| formula | case | functional | remark | E_B(Zr 3d5/2) (adsorbate-free surface E_vac = 0, calibrated to one experimental line) [eV] |
|---|---|---|---|---|
| clean amorphous Al2O3 surface | Zr atom (bonded to 4 Cl, and to 2 O of the surface) of intact adsorbed ZrCl4, coverage 0.90 per nm² | HSE06 ΔSCF on r2SCAN+rVV10 geometries | its lab check passed, but had no case like this; one small patch, and a learned potential made the glass; its calibration, in a metal, may not carry over; at best metastable, as a reacted form is lower; less sure for a transition metal in a compound | 188.46 |